DFT results

1. first transition state in the aqueous cleavage of the Si-C bond of SiF3-CH2OH (a cluster model of a low-k film, as made or after a plasma) by water, 3 further explicit waters, in pure water, associative path; at this point: Si-O forms and H transfer: ωB97M-V/SMD//B3LYP-D4 WBI(Si–C_leaving) 0.77, IAO net charge q(Si) of the central atom 1.95 e, partial charge on the leaving carbon from intrinsic atomic orbital analysis -0.47 e, Si-O WBO (bond being formed) 0.23
2. first transition state in the aqueous cleavage of the Si-C bond of SiF3-CH2F (a cluster model of a low-k film, as made or after a plasma) by HF, 3 further explicit waters, etchant at 1 mol/L, associative path; at this point: Si-F forms, Si-O forms and H transfer: ωB97M-V/SMD//B3LYP-D4 WBI(Si–C_leaving) 0.75, IAO net charge q(Si) of the central atom 1.90 e, partial charge on the leaving carbon from intrinsic atomic orbital analysis -0.36 e
3. second transition state in the aqueous cleavage of the Si-C bond of Si(OH)3-C6H5 (a cluster model of a low-k film, as made or after a plasma) by OH⁻, 3 further explicit waters, etchant at 1 mol/L, associative path; at this point: Si-C breaks and H transfer: ωB97M-V/SMD//B3LYP-D4 WBI(Si–C_leaving) 0.20, IAO net charge q(Si) of the central atom 1.88 e, partial charge on the leaving carbon from intrinsic atomic orbital analysis -0.47 e
4. third transition state in the aqueous cleavage of the Si-C bond of SiF3-CH2F (a cluster model of a low-k film, as made or after a plasma) by HF2⁻, 3 further explicit waters, etchant at 1 mol/L, associative path; at this point: Si-C breaks and 2 H transfers: ωB97M-V/SMD//B3LYP-D4 WBI(Si–C_leaving) 0.32, IAO net charge q(Si) of the central atom 1.98 e, partial charge on the leaving carbon from intrinsic atomic orbital analysis -0.40 e